First-principles data

At the r2SCAN level, Ba2LaTaO6 (space group R-3) (+1.2% biaxial strain in the (10-10) plane) shows an atomic volume of 16 Å^3/atom.